PET-OMat-S (machine-learned potential) predicts that CaGeSe2 (Fd-3m) has a lowest optical phonon at the zone centre (negative if imaginary) of 38.95 cm⁻¹.
GLLB-SC gives Ga$_6$PAs$_5$ (C2) (under uniaxial strain of +2% in the [100] direction) a mean electron mass of 0.05 electron masses.
hybrid DFT (HSE06) predicts that Ta3PdIr2 (P4/mmm) has a density of states within about 0.2 eV of the Fermi level of 0.597 states/eV per atom.
vdW-DF2 predicts that Mo$_4$S$_6$TeSe (Pm) has a mean electron mass of 0.65 electron masses.
TM predicts that Sr$_4$Ir$_4$Ga$_2$SiGe (I4mm) (uniaxially strained by +2.4% along [100], zero transverse strain) has a density of states within about 0.4 eV of the Fermi level of 0.495 states/eV per atom.
PBEsol+DMFT predicts that Fe3Cu4 (R3) (+3% biaxial strain in the (10-10) plane) has a largest lasting moment of a d shell in the paramagnet of 2.106 μB and a largest instantaneous moment of a d shell of 2.503 μB.
DFT (PBEsol) predicts that GeZnSi2O6 (P3m1, No. 156) has an energy of formation of -1.65 eV per atom.
DFT (LDA) predicts that Mo2O2ICl7 (P1) (at 2 GPa) has a mean electron mass of 1.24 electron masses.
DD-r²SCANH gives CsB$_3$S$_5$ (P1) (under uniaxial strain of +1.5% in the [100] direction) a calculated smallest direct gap of 4.567 eV.
DFT (r2SCAN) gives YFeIn (C2/m) a density of states within about 0.2 eV of the Fermi level of 0.710 states/eV per atom, a spin polarisation near the Fermi level of -17.68 % and a largest spin moment on one atom of 1.647 μB.
DFT (r2SCAN) predicts that PtAuSn$_6$ (R$\bar{3}$) has a bulk modulus of 67 GPa.
DFT (PBEsol) gives Pb3Be3S2Se4 (Cm) (-0.75% uniaxial strain along [010]) a calculated band gap of 0.85 eV.
MS-B86bl predicts that Hf$_3$Ni$_3$Ge$_2$Si (P$\bar{6}$2m) has a density of states within about 0.2 eV of the Fermi level of 0.463 states/eV per atom.
hybrid DFT (HSE06) gives TaVP$_2$O$_{10}$ (P4mm) (under 4 GPa pressure) an onset of strong absorption (10 per μm) of 3.681 eV, a reflectance at 589 nm of 10.99 %, a refractive index at 589 nm of 1.992, an extinction coefficient at 589 nm of 0.000, a refractive index at 193 nm of 2.035 and an extinction coefficient at 193 nm of 0.338.
WC predicts that MoCo$_3$Si$_4$ (R3) (remark: doubtful: it includes the strain energy of another functional's geometry) has an energy of formation of -0.49 eV per atom.
DFT (r2SCAN) gives NbSe (P6$_3$/mmc) (constrained to the NbS lattice) a bulk modulus of 276 GPa.